Computed values

We ran r2SCAN+rVV10 on Cs3Ba2Ca8Ge4As2 in I4/mmm, no. 139 and found that its V/N is 36.0 Å^3/atom.